Crystal & System & Functional & Remark & Quadrupole coupling C_Q of ⁷¹Ga [MHz] & Field-gradient asymmetry η \\
\hline
amorphous InGaZnO4 of low density (5.24 g/cm³) & Ga atom (bonded to 4 O; 2.60 Å from the defect) at interstitial H (charge -1; as a hydroxyl; nearest metals Zn at 2.4 Å, Ga at 2.6 Å, In at 2.6 Å, In at 2.7 Å and Ga at 2.9 Å) & r²SCAN & such values missed their lab check; a learned potential made the glass; metals trap two of the electrons, and in HSE06 such forms are almost never as stable as charge +1; the sign means little, as η is near 1 & 11.0 & 0.92 \\